Simulation summary

NaHF2 (01-12)/monoclinic BiVO4 (010) heterostructure; r2SCAN+rVV10 with HSE06 band edges; valence band offset (NaHF2 relative to BiVO4): -3.06 eV; conduction band offset (NaHF2 relative to BiVO4): 3.21 eV
AlInN2 (010) [wurtzite (10-10)]/BaCu2Se2 (100) heterostructure; r2SCAN+rVV10 with HSE06 band edges; valence band offset (AlInN2 relative to BaCu2Se2): -1.07 eV; conduction band offset (AlInN2 relative to BaCu2Se2): -0.241 eV
BaMg2P2 (10-11)/BaMg2Bi2 (0001) heterostructure, coincidence cell 2; r2SCAN+rVV10 with HSE06 band edges; valence band offset (BaMg2P2 relative to BaMg2Bi2): -1.11 eV; conduction band offset (BaMg2P2 relative to BaMg2Bi2): 0.0718 eV
Pnma LaAsTe(001) on Fm-3m RbI(100); r2SCAN+rVV10 with HSE06 band edges; valence band offset (LaAsTe relative to RbI): 2.47 eV; conduction band offset (LaAsTe relative to RbI): -1.68 eV
I4/mmm Ba2ZrS4(001) on F-43m GaAs(100); r2SCAN+rVV10 with HSE06 band edges; valence band offset (Ba2ZrS4 relative to GaAs): -1.93 eV; conduction band offset (Ba2ZrS4 relative to GaAs): -1.87 eV
Bi2O2Se (101)/CuScO2 (10-10) heterostructure; r2SCAN+rVV10 with HSE06 band edges; valence band offset (Bi2O2Se relative to CuScO2): 0.568 eV; conduction band offset (Bi2O2Se relative to CuScO2): -2.14 eV
P-3m1 MgAl2C2(0001) on P3121 Te(10-10); r2SCAN+rVV10 with HSE06 band edges; valence band offset (MgAl2C2 relative to Te): -0.349 eV; conduction band offset (MgAl2C2 relative to Te): 1.77 eV
rhombohedral Ga2O3 (01-12)/Ca2Ta2O7 (100) heterostructure; r2SCAN+rVV10 with HSE06 band edges; valence band offset (Ga2O3 relative to Ca2Ta2O7): -2.03 eV; conduction band offset (Ga2O3 relative to Ca2Ta2O7): -1.11 eV
Fm-3m CaSe(100) on Pbam PbZrO3(001); r2SCAN+rVV10 with HSE06 band edges; valence band offset (CaSe relative to PbZrO3): 1.72 eV; conduction band offset (CaSe relative to PbZrO3): 1.03 eV
SrTe (100)/ZrGeO4 (001) heterostructure; r2SCAN+rVV10 with HSE06 band edges; valence band offset (SrTe relative to ZrGeO4): 3.41 eV; conduction band offset (SrTe relative to ZrGeO4): -0.216 eV
Cu3TaTe4 (110)/InP (110) heterostructure; r2SCAN+rVV10 with HSE06 band edges; valence band offset (Cu3TaTe4 relative to InP): 0.622 eV; conduction band offset (Cu3TaTe4 relative to InP): 0.873 eV
InGaO3 (0001)/LuN (100) heterostructure, coincidence cell 2; r2SCAN+rVV10 with HSE06 band edges; valence band offset (InGaO3 relative to LuN): -3.53 eV; conduction band offset (InGaO3 relative to LuN): -1.29 eV